Calculated properties

| compound | symmetry | theory | result |
|---|---|---|---|
| Hf<sub>2</sub>Si | P6<sub>3</sub>/mmc | DFT-r2SCAN | ε<sub>2</sub>^inter(3 eV) 18; ε<sub>2</sub>^inter(5 eV) 9.4 |
| YMg<sub>2</sub>Zn<sub>9</sub> | R-3m | DFT-r2SCAN | ε<sub>2</sub>^inter(3 eV) 17; ε<sub>2</sub>^inter(5 eV) 3.7 |
| SrCu6Si4 | P-6m2 | DFT-r2SCAN | ε<sub>2</sub>^inter(3 eV) 11; ε<sub>2</sub>^inter(5 eV) 6.9 |
| LaHfPd6 | P4/mmm | DFT-r2SCAN | ε<sub>2</sub>^inter(0.5 eV) 11; ε<sub>2</sub>^inter(0.75 eV) 12; ε<sub>2</sub>^inter(1 eV) 4.8; ε<sub>2</sub>^inter(1.25 eV) 4.7; ε<sub>2</sub>^inter(1.5 eV) 8.8; ε<sub>2</sub>^inter(2 eV) 28 |
| Mg<sub>3</sub>Fe<sub>3</sub>O<sub>8</sub> | R-3m | r2SCAN+U | ε<sub>2</sub>^inter(0.5 eV) 7.0; ε<sub>2</sub>^inter(0.75 eV) 0.53; ε<sub>2</sub>^inter(1 eV) 0.60; ε<sub>2</sub>^inter(1.25 eV) 3.4; ε<sub>2</sub>^inter(1.5 eV) 2.4; ε<sub>2</sub>^inter(2 eV) 1.2 |
| La2IrSn4 | Amm2 | DFT-r2SCAN | ε<sub>2</sub>^inter(0.5 eV) 38; ε<sub>2</sub>^inter(0.75 eV) 35; ε<sub>2</sub>^inter(1 eV) 20; ε<sub>2</sub>^inter(1.25 eV) 18; ε<sub>2</sub>^inter(1.5 eV) 18; ε<sub>2</sub>^inter(2 eV) 18 |
| Sc<sub>2</sub>Rh<sub>5</sub>Te | Pbam | DFT-r2SCAN | ε<sub>2</sub>^inter(0.5 eV) 35; ε<sub>2</sub>^inter(0.75 eV) 33; ε<sub>2</sub>^inter(1 eV) 34; ε<sub>2</sub>^inter(1.25 eV) 36; ε<sub>2</sub>^inter(1.5 eV) 36; ε<sub>2</sub>^inter(2 eV) 30 |
| CoRu<sub>3</sub>As<sub>8</sub> | P2/m | DFT-r2SCAN | ε<sub>2</sub>^inter(0.5 eV) 6.0; ε<sub>2</sub>^inter(0.75 eV) 4.7; ε<sub>2</sub>^inter(1 eV) 4.4; ε<sub>2</sub>^inter(1.25 eV) 6.0; ε<sub>2</sub>^inter(1.5 eV) 9.1; ε<sub>2</sub>^inter(2 eV) 11 |